W$_2$NbReS$_8$, 2D sheet by SCAN (remark: doubtful: it includes the strain energy of another functional's geometry) => ΔE$_{mix}$ vs. isostructural 2D WReS$_4$ and 2D WNbS$_4$ -132.7 meV per atom